compound & space group & system & functional & remark & WF [eV] \\
\hline
(001) orthorhombic RuRh₅Al₆ surface & Immm, orthorhombic & t_film = 12.6 Å & DFT-PBEsol & - & 4.85 \\
La2Cu2O5 & Pbam & (010) surface, 5.2 Å film & DFT-HSE06 & doubtful & 4.07 \\
(100) orthorhombic In₃Se₂ surface & Fdd2, orthorhombic & t_film = 6.1 Å & DFT-HSE06 & doubtful & 4.68 \\
(001) monoclinic Pt₂Ni₅ surface & C2/m, monoclinic & t_film = 5.7 Å & DFT-HSE06 & doubtful & 4.13 \\
Ti3Ir2In3 & P-62m & (10-10) surface, 6.3 Å film & DFT-HSE06 & - & 4.34 \\
Y4PtIn3 & - & (110) film, about 10 Å thick (on the ordered crystal's own axes), with Lu for the outermost Y & vdW-DF2 & - & 4.00 \\
(112̄0) trigonal V₂PdAgS₄ surface & P3̄m1, trigonal & t_film = 6.2 Å & DFT-HSE06 & - & 4.83 \\
(100) orthorhombic Rh₅Ge₂Si surface & Pbam, orthorhombic & t_film = 10.7 Å & DFT-r2SCAN & - & 4.53 \\
(112̄0) hexagonal CaHg₂ surface & P6/mmm, hexagonal & t_film = 12.2 Å & TASK & - & 3.39 \\
Ir₄Al & - & (100)-oriented slab, around 9 Å thick, {310} surface in the parent cubic setting & BEEF-vdW & - & 5.09 \\
(100) tetragonal Fe₂Co₂Ni surface & I4mm, tetragonal & t_film = 6.1 Å & DFT-HSE06 & doubtful: the run may have ended in a false, metastable or unconverged electronic or spin state & 3.99 \\
(101) tetragonal Ta₅Rh₄Pd surface & P4/mmm, tetragonal & t_film = 11.2 Å & DFT-r2SCAN & - & 4.10 \\
(101̄0) trigonal Cu₄Al surface & P3̄m1, trigonal & t_film = 9.1 Å & HSE12s & - & 4.34 \\
(110) cubic Rb₂AgNiF₆ surface & Fm3̄m, cubic & t_film = 8.9 Å & DFT-r2SCAN & - & 5.93 \\
CaMg6Zn6 & P6/mmm & (10-11) surface, 8.4 Å film & DFT-HSE06 & - & 3.83 \\
YPd6Zn5 & Cmmm & (010) surface, 12.3 Å film & SOGGA & - & 4.41 \\
(101̄0) hexagonal Sc₃ZnAl₃Si₂ surface & P6̄2m, hexagonal & t_film = 17.4 Å & WC & - & 3.02 \\
(101) tetragonal SrRuGa surface & P4/nmm, tetragonal & t_film = 15.1 Å & MS1 & - & 3.67 \\
(001) tetragonal Ba₂InO₄ surface & I4/mmm, tetragonal & t_film = 13.2 Å & SG4 & - & 3.94 \\
(100) orthorhombic V₄NiGa surface & Cmmm, orthorhombic & t_film = 5.9 Å & DFT-HSE06 & - & 4.41 \\
(100) tetragonal BaGaAl surface & P4/nmm, tetragonal & t_film = 8.9 Å & optB88-vdW & - & 2.99 \\
Hf₂VS₄Te₂ & - & neutral vanadium antisite on the Te site in a sheet, 27 atoms/cell & r2SCAN+D3(BJ) & doubtful & 5.11 \\
(110) tetragonal Ta₂MoGa surface & P4/mmm, tetragonal & t_film = 4.7 Å & DFT-r2SCAN & - & 4.90 \\
full-Heusler HfNi2Sn & Fm-3m & (110) surface, 11.0 Å film & TM & - & 4.26 \\